Calculated properties

Task: estimate the r²SCAN ΔSCF on r²SCAN+rVV10 geometries result for a surface Ir atom (bonded to 9 Ir, and to Co of the adsorbate; 0.1 Å above the adsorbate-free surface's top heavy atom) beside intact adsorbed CoCp2 on bare (111)-oriented iridium surface (surface concentration Γ = 0.98 nm⁻²) (remark: its lab check passed, but had no case like this; partly dissociated, with a bond stretched by over 18%).
Answer: core-level Ir 4f7/2 binding energy (from the Fermi level, calibrated to one measured line) 60.35 eV, core-level Ir 4f7/2 binding-energy shift (relative to the substrate's own line) -0.46 eV, initial-state part of the Ir 4f7/2 shift (relative to the substrate's own line) -0.46 eV and final-state (screening) part of the Ir 4f7/2 shift (relative to the substrate's own line) 0.00 eV